At the HSE06 ΔSCF on r2SCAN geometries level, an O atom (neighbours Zn at 1.92 Å (which has 4 O), Zn at 2.03 Å (4 O), In at 2.09 Å (6 O), In at 2.28 Å (6 O); 1.77 Å from the defect) at an O vacancy (charge +2; the missing O was bonded to 1 In, 1 Ga and 2 Zn; nearest metals Zn at 1.6 Å, In at 2.3 Å, Zn at 2.3 Å, Ga at 2.7 Å and In at 3.4 Å) in amorphous InGaZnO4 generated with a cooling rate of 270 K/ps (remark: not checked against measurements; a learned potential made the glass; without the cell's charged background, about 0.2 eV higher per unit of positive charge) shows an EB(O 1s) − ⟨EB(O 1s, defect-free film)⟩ of 0.36 eV.